Computed values

Within PET-OMAD-S (machine-learned potential), trigonal Se (P3221) (remark: doubtful: it includes the strain energy of another functional's geometry) is found to have an energy relative to the P3121 structure of -0.20 meV/atom. TiO2 (P6222) was studied in SevenNet-l3i5+D3(BJ) (machine-learned potential), where its energy relative to the P3121 structure equals 10.04 meV/atom.